{"compound": "dried amorphous SiO2, with strained, exposed Si and 1.4 free OH per nm²", "system": "Cl atom (bonded to Si of the surface) of reacted ZrCl4 (split into Cl3Zr (on O) and Cl (on Si)), coverage 0.69 per nm²", "method": "r²SCAN ΔSCF on r²SCAN+rVV10 geometries", "remark": "not checked against measurements; one small patch, and a learned potential made the glass; the surface is metastable, as it has a lower form; other products may be lower", "Cl 2p3/2 core-level shift with respect to Zr-bound Cl in gaseous ZrCl₄ [eV]": 0.00, "initial-state Cl 2p3/2 chemical shift referenced to Zr-bonded Cl in the free ZrCl₄ molecule [eV]": 0.17, "final-state relaxation contribution to the Cl 2p3/2 chemical shift from chlorine bonded to zirconium in the free ZrCl₄ molecule [eV]": -0.17}
{"compound": "H/Si(001)-(2×1), H-covered everywhere but the reaction site", "system": "reaction AsH3(g) → AsH2* + H* (dissociative adsorption) at the two atoms of one dimer (bare Ge and bare Ge), periodic surface cell, 2.36 nm²", "method": "transition-state theory on ωB97M-V//r²SCAN+rVV10", "remark": "r2SCAN+rVV10 missed its lab check on barriers", "log10(rate/s⁻¹) per free site from the gas at 1 Torr, 400 °C": 1.5, "log10(rate/s⁻¹) per free site from the gas at 1 Torr, 600 °C": 1.8, "log10(rate/s⁻¹) per free site from the gas at 1 Torr, 800 °C": 2.0, "log10(rate/s⁻¹) per free site from the gas at 1 Torr, 1000 °C": 2.1, "log10 of the surface reaction rate constant in s⁻¹, starting from the adsorbed state, at 400 °C": 6.1, "log10 of the surface reaction rate constant in s⁻¹, starting from the adsorbed state, at 600 °C": 7.5}
{"compound": "TiAl₃", "space_group": "#139", "system": "bound Cl–vacancy pair, with the vacancy on the Al site,, symmetry-distinct Al site of lowest energy, 4 Cl–Ti and 8 Cl–Al contacts, vacancy creation included, Cl₂ gas and elemental Al as reservoirs", "method": "PBEsol on rescaled r²SCAN geometries", "remark": "not checked against measurements", "heat of solution without zero-point correction [eV]": 0.96, "heat of solution with the ZPE correction calculated in r2SCAN [eV]": 0.98}
{"compound": "the reaction CH3CH* + O* → CH2CH* + OH* on Co(0001)", "method": "rev-vdW-DF2", "C-H bond length in the transition state (breaking bond) [angstrom]": 1.47, "r(H···O) of the newly forming bond in the transition structure [angstrom]": 1.26, "modulus of the imaginary harmonic frequency of the transition structure on a rigid slab [cm-1]": 1558, "net adsorbate charge at the transition state from Bader analysis [e]": -1.22, "E_ZPE(TS) − E_ZPE(IS) [eV]": -0.16}
{"compound": "reaction Mo((CH3)3CNH)((CH3)3CN)(NH2)* → Mo((CH3)3CNH)((CH3)3CN)(NH)* + H* on Mo/N-terminated β-Mo2N(001)", "method": "harmonic transition-state theory on rev-vdW-DF2", "remark": "this method missed its lab check on barriers; the program warned about an electronic state", "log10 of the forward rate coefficient in s⁻¹ at 200 °C": 3.7, "log10 of the forward rate coefficient in s⁻¹ at 300 °C": 5.6, "log10 of the forward rate coefficient in s⁻¹ at 400 °C": 6.9}
{"compound": "Si(CH₃)₃–OSiH₃ + NH₂O⁻(aq) (Si–O cleavage, low-k SiCOH cluster model)", "system": "with 3 extra explicit water molecules and 1 M etchant, via an associative route", "method": "PBE0-D3(BJ)/SMD//B3LYP-D4", "remark": "this method missed its lab check; the change with temperature is unreliable", "log10 of the per-bond transition state theory rate in s⁻¹ at 80 °C in 1 M etchant": 1.7}
{"compound": "isolated slab with 8 metal-atom layers built from bulk P42/nmc ZrO₂ in the (100) orientation", "system": "hkl in the 3.6 × 3.6 × 5.2 Å cell setting, NH-for-O substitution at 3 per 37 Å² on each face", "method": "PBEsol on r²SCAN+rVV10 geometries", "remark": "not checked against measurements; it may have no barrier to the lower form; sensitive to the arrangement of H; only metastable", "magnitude of the vacuum potential step across the slab [eV]": 0.09}
{"compound": "HCO on CH/Ir(111) at a precoverage of 5.8 CH/nm²", "system": "cell cross-section 1.03 nm^2", "method": "rev-vdW-DF2", "total net Bader charge summed over the adsorbate atoms [e]": -0.43, "adsorption-induced work function change [eV]": -0.02, "highest unscaled harmonic adsorbate frequency ω_max [cm-1]": 2923}
{"compound": "aqueous half-reaction [IrCl(H2O)5]³⁺ + e⁻ ⇌ [IrCl(H2O)5]²⁺", "method": "ωB97M-V/C-PCM//B3LYP-D4 with no outer waters and a literature proton hydration energy", "remark": "the same calculation in ωB97M-V/SMD missed its lab check; a structure keeps a stray imaginary mode", "standard reduction potential vs. SHE [V]": 3.86}
{"compound": "a-InGaZnO₄ (cooling rate 270 K/ps)", "system": "Zn atom (bonded to 3 O at 1.85 to 1.96 Å), non-defective cell, melt-quench realization 2", "method": "r²SCAN with semicore states", "remark": "such values missed their lab check; a learned potential made the glass", "nuclear quadrupole coupling constant C_Q of ⁶⁷Zn [MHz]": 54.9}
{"compound": "the reactant complex of the gas-phase reaction Si(CH3)3(OCH3) + Si(OH)(CH3)(OSiH3)2 → Si(CH3)(OSiH3)2(OSi(CH3)3) + CH3OH", "system": "singlet; second reactant: a molecular model of a silanol beside a methyl; surface modeled: a low-k organosilicate", "method": "PW6B95-D3(BJ)//ωB97X-D3(BJ)", "remark": "not checked against measurements", "enthalpy relative to the separated reactants at 298 K [kJ/mol]": -39.6}
{"compound": "amorphous Ga2O3", "system": "O atom (bonded to 3 Ga; 3.30 Å from the defect) at an O vacancy (charge +2; the missing O was bonded to 3 Ga; nearest metals Ga at 2.2 Å, Ga at 2.3 Å, Ga at 2.7 Å, Ga at 3.3 Å and Ga at 3.8 Å)", "method": "HSE06 on r²SCAN geometries", "remark": "such values missed their lab check; a learned potential made the glass", "oxygen-17 quadrupolar coupling C_Q [MHz]": 5.74}
{"compound": "NiAl(110) with 1.1 F per nm² on its terrace", "system": "etch step *Ni + *F → NiF(g) (the Ni is an adatom, and takes F from the terrace), 0.92 nm² cell", "method": "rev-vdW-DF2//r²SCAN+rVV10", "remark": "not checked against measurements; another form of the site takes a further ligand with no barrier; the open-shell product is less sure", "reaction energy to the separated products [eV]": 4.02}
{"compound": "CoSi", "space_group": "P213", "system": "Ag on Co's site", "method": "PBEsol", "remark": "not checked against measurements", "relative formation energy of Ag (most stable site = 0) under extreme Co-rich conditions, at which a native defect forms at no energy cost [eV]": 1.95, "relative formation energy of Ag (most stable site = 0) under extreme Si-rich conditions, at which a native defect forms at no energy cost [eV]": 0.00, "formation energy above that of the most favorable Ag site, for chemical potentials at the middle of their allowed range [eV]": 0.00}
{"compound": "AlH₃* → AlH₂* + H* on W(110)", "method": "optB88-vdW//rev-vdW-DF2", "remark": "the same calculation in rev-vdW-DF2 missed its lab check", "barrier height from the adsorbed reactant to the transition state [eV]": 0.05, "TS energy vs. gas-phase reactant [eV]": -3.31}
{"compound": "uncovered (111) face of rhodium", "system": "surface Rh atom (bonded to 9 Rh, and to W of the adsorbate; level with the adsorbate-free surface's top heavy atom) beside reacted WCl6 (split into Cl5W (on Rh) and Cl (on Rh)), surface coverage 1.01 nm⁻²", "method": "r²SCAN ΔSCF on r²SCAN+rVV10 geometries", "remark": "its lab check passed, but had no case like this; other products may be lower", "Rh 3d5/2 binding energy (referenced to the Fermi level, calibrated to one measured line) [eV]": 307.25, "Rh 3d5/2 core-level shift with respect to the substrate line [eV]": 0.03, "Rh 3d5/2 initial-state shift vs. the substrate line [eV]": -0.24, "screening component of the substrate-referenced rhodium 3d5/2 binding-energy shift [eV]": 0.27}